Calculated properties

Q: What does rev-vdW-DF2 give for the saddle point for B migration into the Si-terminated (021) surface of ZrSi2 (axes c < a < b, 1.6 B atoms/nm², between its most stable site on the surface and that up to 2.58 Å deep) (remark: the saddle leads to a state with a displaced host atom)?
A: The vibrational frequency of B in the fixed host (lower of two modes across the path) is 343 cm⁻¹ and the vibrational frequency of B in the fixed host (higher of two modes across the path) is 382 cm⁻¹.

Q: What does rev-vdW-DF2 give for atomic B on the Cu(110) surface (1.8 B atoms/nm², most stable site)?
A: The vibrational frequency of B in the fixed host (lowest of three modes) is 340 cm⁻¹, the vibrational frequency of B in the fixed host (middle of three modes) is 452 cm⁻¹ and the vibrational frequency of B in the fixed host (highest of three modes) is 457 cm⁻¹.

Task: estimate the rev-vdW-DF2 result for B at a subsurface interstitial site of the C54-phase TiSi2(131) surface terminated by both Si and Ti (axis order a < b < c, 1.4 B·nm⁻², most stable site in the 2.15–4.3 Å subsurface region).
Answer: vibrational frequency of B in the fixed host (lowest of three modes) 475 cm⁻¹, vibrational frequency of B in the fixed host (middle of three modes) 525 cm⁻¹ and vibrational frequency of B in the fixed host (highest of three modes) 641 cm⁻¹

Task: estimate the rev-vdW-DF2 result for the transition state for diffusion of B into the Si-terminated hexagonal MoSi2(10-11) surface (1.4 B atoms/nm², between its most stable site on the surface and that up to 2.15 Å deep).
Answer: vibrational frequency of B in the fixed host (lower of two modes across the path) 381 cm⁻¹ and vibrational frequency of B in the fixed host (higher of two modes across the path) 747 cm⁻¹

Task: estimate the r²SCAN result for an extra B atom in amorphous WN (in one cell, at the most stable site, with nearby atoms W 2.05, W 2.13, W 2.29, W 2.30, W 2.38, W 2.52 Å away) (remark: a most stable site has a host atom moved to another place, and a lower one may have been missed; a learned potential made the glass).
Answer: vibrational frequency of B in the fixed host (lowest of three modes) 346 cm⁻¹, vibrational frequency of B in the fixed host (middle of three modes) 602 cm⁻¹ and vibrational frequency of B in the fixed host (highest of three modes) 846 cm⁻¹